[HISS] Sr2P [R-3m], (11-20) surface, 4.5 Å film (remark: doubtful: it includes the strain energy of another functional's geometry): surface energy = 0.57 J/m²
[MS-B86bl] Bi₃Sn₂Au₄ [C2/m, no. 12], (1 0 0) slab, 11.8 Å slab (remark: doubtful: it includes the strain energy of another functional's geometry): surface energy = 0.35 J/m²
[HSE06] NiRu₂Hf₃ [P4/mmm, no. 123], (1 1 0) slab, 6.8 Å slab (remark: doubtful: it includes the strain energy of another functional's geometry): surface energy = 2.17 J/m²
[PBEsol] Cu₂Au₄Ba₃ [C2/m, no. 12], (0 1 0) slab, 9.2 Å slab: surface energy = 0.76 J/m²
[r²SCAN] Cd₂MgSSe₂ [Cmc2₁, no. 36], (0 1 0) slab, 7.3 Å slab: surface energy = 0.41 J/m²
[rev-vdW-DF2] In₂CuAsS₂ [I4̄m2, no. 119], (1 0 0) slab, 10.2 Å slab (remark: doubtful: it includes the strain energy of another functional's geometry): surface energy = 0.58 J/m²
[optB88-vdW] ordered Cd₀.₂Hg₀.₈S₀.₂Se₀.₈ [Imm2, no. 44], (1 0 0) slab, 8.6 Å slab (remark: doubtful: it includes the strain energy of another functional's geometry): surface energy = 0.36 J/m²
[HSE06] Zr5In [Cmmm], (100) surface, 6.6 Å film (remark: doubtful: it includes the strain energy of another functional's geometry): surface energy = 1.63 J/m²
[HSE06] ZrLiCsF₆ [P312, no. 149], (112̄0) slab, 5.5 Å slab: surface energy = 0.17 J/m²
[PET-OMAD-S (machine-learned potential)] ordered In₀.₂₅Al₀.₇₅As₀.₇₅Sb₀.₂₅ [R3m, no. 160], (112̄0) slab, 8.4 Å slab: surface energy = 0.60 J/m²
[AM05] Al₂CuNiRu [I4mm, no. 107], (1 1 0) slab, 8.4 Å slab (remark: doubtful: it includes the strain energy of another functional's geometry): surface energy = 2.25 J/m²
[HSE06] LiNa₂PSe₄ [I4̄, no. 82], (1 0 0) slab, 7.1 Å slab: surface energy = 0.17 J/m²